First-principles data

## MoV2Nb (space group C2)
PBEsol results
DOS within ~0.4 eV of EF: 1.189 states/eV per atom
frequency of the highest optical mode at Γ in the computed cell: 271.3 cm^-1
mixing enthalpy with respect to Immm V3Mo and Immm Nb3Mo: 45.46 meV/atom

## Pd2MgSb (space group Immm)
LDA (VWN) results
DOS within ~0.4 eV of EF: 0.324 states/eV per atom

## ZrTiAu8 (space group P4/m)
LDA results
DOS within ~0.4 eV of EF: 0.595 states/eV per atom

## LiAuY (space group Cm)
HISS results
DOS within ~0.4 eV of EF: 0.557 states/eV per atom